r²SCAN run on orthorhombic Sr6Mg3Zn2Cu in Cmmm finished: average distance from Cu to its 8 nearest neighbors = 3.313 Å